{"compound": "Nb6MoPd", "space_group": "Cmmm", "system": "at 12 GPa", "method": "r²SCAN", "unit-cell edge length a [Å]": 6.370, "unit-cell parameter b [Å]": 12.72, "c [Å]": 3.228, "crystal density [g/cm^3]": 9.647, "mean nearest-neighbor separation [Å]": 2.751, "minimum distance from Nb to its nearest neighbors [Å]": 2.736}
{"compound": "F₆MoPb", "space_group": "P312", "method": "PBEsol", "mean atomic volume [Å^3/atom]": 16.9}